niobium vanadium carbide (Nb<sub>4</sub>VC<sub>5</sub>), (110) thin film, ~9 Å slab cut parallel to the {321} planes of the cubic parent structure / r2SCAN / calculated band-gap energy: 0.00 eV
Sr-Mg-Sn compound Sr<sub>2</sub>MgSn (Fm-3m), (110) facet, film 17.0 angstroms in thickness / r2SCAN / surface energy σ: 0.53 J/m^2
magnesium platinum phosphide (MgPt<sub>5</sub>P) (P4/mmm), substitutional Ag on the Mg site, on 1 of 4 sublattice sites / SOGGA / mean density of states in a window of roughly ±0.4 eV centred on E<sub>F</sub>: 0.513 states/eV per atom
hafnium zirconium aluminum arsenide (Hf<sub>4</sub>Zr<sub>2</sub>AlAs<sub>2</sub>) (Amm2) / PET-OMat-S (machine-learned potential) / ΔE<sub>f</sub>: -0.59 eV/atom
FrCuO (Cmcm) / HSE06 / calculated direct gap E<sub>g</sub>,dir: 2.089 eV / hole effective mass (harmonic mean over directions): 0.946 m_0
calcium rhodium arsenide (Ca<sub>2</sub>Rh<sub>3</sub>As) (R-3m), neutral B in an interstitial position, supercell of 24 atoms / PBEsol / mean density of states in a window of roughly ±0.4 eV centred on E<sub>F</sub>: 0.500 states/eV per atom
CaZnAsH (R-3m) / r2SCAN+SOC / average electron effective mass: 0.47 m_0
Sc-Pt-Ni-Ga compound ScPtNiGa (P-6m2), (11-20) facet, film 6.2 angstroms in thickness / HSE06 (remark: doubtful: it includes the strain energy of another functional's geometry) / surface energy σ: 1.63 J/m^2
strontium cobalt copper phosphide (Sr<sub>2</sub>CoCuP<sub>2</sub>) (P-6m2) / HSE06 (remark: doubtful: the run may have ended in a false, metastable or unconverged electronic or spin state) / mean density of states in a window of roughly ±0.4 eV centred on E<sub>F</sub>: 0.178 states/eV per atom / spin polarisation of the electronic states near the Fermi level: -66.82 % / largest on-site spin moment: 1.952 μ_B
scandium zirconium tin carbide (ScZrSnC) (P6<sub>3</sub>mc) / PBEsol / volume per atom: 17.6 Å^3/atom
CuAlTe2 (Pm), sheet, 2 layers / HSE06+D3 (remark: doubtful) / calculated band-gap energy: 1.69 eV; vs lab value: bulk CuAlTe2 (I-42d): band gap = 2.06 eV
CsCl-type CoGa / BEEF-vdW / mean density of states in a window of roughly ±0.4 eV centred on E<sub>F</sub>: 0.622 states/eV per atom
RbPS3 (Immm), (110) surface, 10.7 Å film / PBEsol / E<sub>vac</sub> − E<sub>VBM</sub>: 5.18 eV
Mn-Fe-Pd-Ni compound Mn<sub>2</sub>FePd<sub>3</sub>Ni<sub>6</sub> (Amm2), neutral vacant Ni site (next to 2 Fe, 2 Mn, 4 Ni and 4 Pd), supercell of 24 atoms / HSE06 / mean density of states in a window of roughly ±0.4 eV centred on E<sub>F</sub>: 0.293 states/eV per atom / spin polarisation of the electronic states near the Fermi level: -20.52 % / net μ<sub>spin</sub> per cell: 33.77 μ_B / largest on-site spin moment: 4.198 μ_B
barium gold phosphide (Ba<sub>2</sub>AuP) (I4/mmm) / r2SCAN / volume per atom: 30.5 Å^3/atom
Mg-Hf-Sn compound MgHfSn<sub>2</sub> (R-3m), (10-10) facet, film 3.8 angstroms in thickness / HSE06 (remark: doubtful) / mean density of states in a window of roughly ±0.2 eV centred on E<sub>F</sub>: 0.552 states/eV per atom